{"formula": "Zr10Ga6C", "sg": "P-31m", "xc": "HISS", "electronic DOS in a window of about ±0.4 eV centered on the Fermi energy [states/eV per atom]": 0.546}
{"formula": "IrSn2", "sg": "Fm-3m, #225", "case": "Rh(Ir) defect, 1 in every 8 substituted", "xc": "optB88-vdW", "electronic DOS in a window of about ±0.4 eV centered on the Fermi energy [states/eV per atom]": 0.449}
{"formula": "TiTaC2", "sg": "P4mm", "case": "W substituting for Ta (site 1 of 3), 1 in 12", "xc": "PBEsol", "electronic DOS in a window of about ±0.4 eV centered on the Fermi energy [states/eV per atom]": 0.287}
{"formula": "LaPtSn", "sg": "P31m, #157", "case": "Al(Sn) defect, 1 in every 9 substituted", "xc": "optB88-vdW", "electronic DOS in a window of about ±0.4 eV centered on the Fermi energy [states/eV per atom]": 0.362}
{"formula": "manganese aluminum", "sg": "Pm-3m, #221", "xc": "r2SCAN", "electronic DOS in a window of about ±0.4 eV centered on the Fermi energy [states/eV per atom]": 0.507, "degree of spin polarisation around E_F [%]": -39.32, "maximum atom-resolved spin moment [Bohr magnetons]": 3.377, "observed": "MnAl (τ, P4/mmm): ordered moment = 1.94 μB (for Mn)"}
{"formula": "YGa3", "sg": "Pm-3m", "case": "neutral Ga-on-Y antisite, 32-atom cell", "xc": "LDA", "remark": "doubtful", "electronic DOS in a window of about ±0.4 eV centered on the Fermi energy [states/eV per atom]": 0.385}
{"formula": "FeMoCo16", "sg": "C2/m", "xc": "r2SCAN", "electronic DOS in a window of about ±0.4 eV centered on the Fermi energy [states/eV per atom]": 0.850, "degree of spin polarisation around E_F [%]": -46.23, "maximum atom-resolved spin moment [Bohr magnetons]": 2.990}
{"formula": "Mg4YAu5", "sg": "P4/mmm", "case": "Zn substituting for Au (site 1 of 3), 1 in 20", "xc": "AM05", "electronic DOS in a window of about ±0.4 eV centered on the Fermi energy [states/eV per atom]": 0.389}
{"formula": "Mg3ScZr2", "sg": "C2/m, #12", "case": "neutral Vac(Mg) defect (next to 6 Mg, 4 Sc and 2 Zr), 36-atom host supercell", "xc": "r²SCAN+D3(BJ)", "electronic DOS in a window of about ±0.4 eV centered on the Fermi energy [states/eV per atom]": 0.888}
{"formula": "RhAl3", "sg": "P4_2/mnm, #136", "xc": "HISS", "electronic DOS in a window of about ±0.4 eV centered on the Fermi energy [states/eV per atom]": 0.148}
{"formula": "Ta2Fe3Sn", "sg": "P63/mmc", "xc": "rVV10", "electronic DOS in a window of about ±0.4 eV centered on the Fermi energy [states/eV per atom]": 0.994, "degree of spin polarisation around E_F [%]": 9.56, "maximum atom-resolved spin moment [Bohr magnetons]": 1.689}
{"formula": "Pd2B", "sg": "Pnnm, #58", "case": "C(B) defect, 1 in every 8 substituted", "xc": "PBEsol", "electronic DOS in a window of about ±0.4 eV centered on the Fermi energy [states/eV per atom]": 0.267}
{"formula": "ZrGa2Al", "sg": "I-4m2, #119", "case": "neutral Ga(Al) defect, 36-atom host supercell", "xc": "PBEsol", "electronic DOS in a window of about ±0.4 eV centered on the Fermi energy [states/eV per atom]": 0.307}
{"formula": "V7Rh", "sg": "Im-3m", "xc": "r²SCAN+rVV10+SOC", "electronic DOS in a window of about ±0.4 eV centered on the Fermi energy [states/eV per atom]": 1.187}
{"formula": "TiFeIrIn", "sg": "F-43m, #216", "case": "Pt(Ir) defect, 1 in every 8 substituted", "xc": "optB86b-vdW", "electronic DOS in a window of about ±0.4 eV centered on the Fermi energy [states/eV per atom]": 0.466, "degree of spin polarisation around E_F [%]": 6.21, "total spin moment per cell [Bohr magnetons]": 0.161, "maximum atom-resolved spin moment [Bohr magnetons]": 0.750}
{"formula": "Sc2Se", "sg": "P6_3/mmc, #194", "case": "Cl(Se) defect, 1 in every 8 substituted", "xc": "HSE12s", "electronic DOS in a window of about ±0.4 eV centered on the Fermi energy [states/eV per atom]": 1.079}
{"formula": "Au4In3Sb3", "sg": "P3m1", "case": "Cd substituting for Au (site 3 of 4), 8.33% Cd", "xc": "PBEsol", "remark": "doubtful", "electronic DOS in a window of about ±0.4 eV centered on the Fermi energy [states/eV per atom]": 0.364}
{"formula": "Co3CuAl4", "sg": "P4/mmm, #123", "case": "neutral Vac(Al) defect (13-fold site), 32-atom host supercell", "xc": "WC", "electronic DOS in a window of about ±0.4 eV centered on the Fermi energy [states/eV per atom]": 0.447}
{"formula": "Ca4Mg", "sg": "I4/m, #87", "case": "neutral Vac(Ca) defect, 25-atom host supercell", "xc": "r2SCAN", "electronic DOS in a window of about ±0.4 eV centered on the Fermi energy [states/eV per atom]": 1.048}
{"formula": "SrAu4CuGa2", "sg": "R-3m", "case": "Cd substituting for Cu, 1 in 4", "xc": "HSE06", "electronic DOS in a window of about ±0.4 eV centered on the Fermi energy [states/eV per atom]": 0.298}
{"formula": "Fe7Co5Pd2", "sg": "P4/mmm, #123", "xc": "PBEsol", "electronic DOS in a window of about ±0.4 eV centered on the Fermi energy [states/eV per atom]": 0.833, "degree of spin polarisation around E_F [%]": -60.57, "maximum atom-resolved spin moment [Bohr magnetons]": 2.874}
{"formula": "Hf3Ti3C2N4", "sg": "P3m1", "xc": "HSE06", "electronic DOS in a window of about ±0.4 eV centered on the Fermi energy [states/eV per atom]": 0.259}
{"formula": "D019 Fe3Sn", "sg": "P63/mmc", "xc": "HSE06", "electronic DOS in a window of about ±0.4 eV centered on the Fermi energy [states/eV per atom]": 0.336, "degree of spin polarisation around E_F [%]": -33.16, "maximum atom-resolved spin moment [Bohr magnetons]": 3.093, "observed": "ordered moment = 2.27 μB (D0_19, for Fe, 77 K)"}
{"formula": "RuSn2", "sg": "I4/mcm, #140", "xc": "optB88-vdW", "electronic DOS in a window of about ±0.4 eV centered on the Fermi energy [states/eV per atom]": 0.655}
{"formula": "MnPd7", "sg": "Fm-3m, #225", "xc": "HSE06", "remark": "not the ground state", "electronic DOS in a window of about ±0.4 eV centered on the Fermi energy [states/eV per atom]": 0.512, "degree of spin polarisation around E_F [%]": -65.22, "maximum atom-resolved spin moment [Bohr magnetons]": 4.511}
{"formula": "ZrFeCo4", "sg": "F-43m, #216", "xc": "MS-PBEl", "remark": "doubtful: the average over energy may be far from the value at the Fermi level itself, and can even change the other way", "electronic DOS in a window of about ±0.4 eV centered on the Fermi energy [states/eV per atom]": 0.835, "degree of spin polarisation around E_F [%]": -53.21}
{"formula": "Hf4SnGe", "sg": "P4/mcc", "xc": "HSE06", "electronic DOS in a window of about ±0.4 eV centered on the Fermi energy [states/eV per atom]": 0.302}
{"formula": "Ge3Bi2S6", "sg": "R3m", "xc": "rVV10", "electronic DOS in a window of about ±0.4 eV centered on the Fermi energy [states/eV per atom]": 0.217}
{"formula": "Y10In3Te3", "sg": "P-62m", "case": "Se substituting for Te, 1 in 6", "xc": "HSE06", "electronic DOS in a window of about ±0.4 eV centered on the Fermi energy [states/eV per atom]": 0.553}
{"formula": "Ti2NbMoFe2", "sg": "C2/m, #12", "xc": "OFR2", "electronic DOS in a window of about ±0.4 eV centered on the Fermi energy [states/eV per atom]": 0.996}
{"formula": "GeSi6C6Sn", "sg": "Cm, #8", "case": "neutral Vac(C) defect (site 4 of 6), 28-atom host supercell", "xc": "PBEsol", "electronic DOS in a window of about ±0.4 eV centered on the Fermi energy [states/eV per atom]": 0.131}
{"formula": "SrCa2Zn2", "sg": "P4/mbm, #127", "case": "Cd(Ca) defect, 12.5% Cd-doped", "xc": "PBEsol", "electronic DOS in a window of about ±0.4 eV centered on the Fermi energy [states/eV per atom]": 0.753}